Calculated properties

Within r²SCAN, the aluminum–hydrogen complex (Al_La–H_i) in A-La2O3 (charge state -1) is found to have a La Bader charge (mean of 2 atoms, 4.5 Å from defect centre) of 2.08 e, a Bader effective charge of an individual La atom at a distance of 4.7 Å from the defect center of 2.08 e, a Bader effective charge of an individual O atom at a distance of 4.9 Å from the defect center of -1.36 e, a Bader effective charge of an individual O atom at a distance of 5.4 Å from the defect center of -1.44 e, a Bader effective charge of an individual O atom at a distance of 5.5 Å from the defect center of -1.41 e and a Bader effective charge of an individual La atom at a distance of 6.3 Å from the defect center of 2.08 e.